Computed values

formula & symmetry & functional & specific heat at constant volume at 298 K [kJ/(kg K)] \\
\hline
MgBeSe2 & I-42d, tetragonal & r2SCAN meta-GGA & 0.451 \\
Tl3SbS3 & R3m & r2SCAN+rVV10 & 0.202 \\